Simulation summary

r²SCAN run on TiPt2S6 (R-3), at 6 GPa finished: calculated electronic band gap = 0.41 eV
PBEsol+DMFT run on NbNiAs (P-62m) finished: calculated electronic band gap = 0.00 eV